Computed values

Task: estimate the DFT (PBEsol) result for Mg$_{2}$Au$_{3}$AgHg$_{3}$ (No. 8) (remark: doubtful: the cell and its end members may not have kept one structure).
Answer: alloy formation enthalpy from the C2/m parent compounds Mg$_{2}$Au$_{3}$Ag$_{4}$ and Mg$_{2}$Au$_{3}$Hg$_{4}$ -11.65 meV atom⁻¹